{"formula": "NaLiGeO3", "sg": "Cm", "xc": "DFT (r2SCAN)", "density [g/cm³]": 3.33, "cohesive energy [eV/atom]": 4.50}